Simulation summary

- ordered In0.875Ga0.125Se, neutral In vacancy (site 3 of 3) in a sheet, periodic cell with 32 atoms: hybrid DFT (HSE06) theoretical max. energy gap near EF 1.259 eV, theoretical HOMO-LUMO gap 0.000 eV
- NO3Br [P212121]: HSE06+D3 theoretical max. energy gap near EF 3.904 eV, theoretical HOMO-LUMO gap 3.904 eV
- YSrO [C2/m], (001) surface plane, 7.8 Å thick layer: HISS DOS within ~0.2 eV of EF 0.557 states/eV per atom
- Ga2Se2Te [I41md], Ga-site Hf, substitution level 1/12: hybrid DFT (HSE06) theoretical max. energy gap near EF 1.847 eV, theoretical HOMO-LUMO gap 0.000 eV
- BiAgYb [P63mc], Bi-site In, substitution level 1/12: optB86b-vdW (remark: doubtful: it includes the strain energy of another functional's geometry) substitutional energy 0.7 eV
- Ni2TaS3 [P21/m], two-dimensional crystal, 1-layer: rev-vdW-DF2 cleaving energy 0.4 J m⁻²
- MgZr2Pt2 [P4/mbm], neutral Mg vacancy, 30-atom cell: DFT (r2SCAN) mean outward relaxation of the nearest neighbours around the defect 0.045 Å, maximum host-atom displacement 0.093 Å
- CdP2 [Pna21], Mg substituting for Cd, 1 in 8: DFT (LDA) (remark: doubtful: it includes the strain energy of another functional's geometry) substitutional energy -0.8 eV
- ordered Mg1.5Cd0.5Cu3Si [P3m1]: hybrid DFT (HSE06) (remark: doubtful: it includes the strain energy of another functional's geometry) energy relative to the composition-weighted average of Mg2Cu3Si and Cd2Cu3Si in their P63/mmc forms -5.293 meV/atom
- SrLa2Ag2Al7 [C2/m], neutral La-on-Ag antisite, 36-atom cell: vdW-DF2 DOS within ~0.4 eV of EF 0.464 states/eV per atom
- ordered ZrSe0.75Te1.25 [Pm], two-dimensional crystal, 1-layer: MS0 DOS within ~0.2 eV of EF 0.165 states/eV per atom
- ordered InSe0.25S0.75, two-dimensional crystal: DFT (r2SCAN) conduction-band effective mass 0.24 mₑ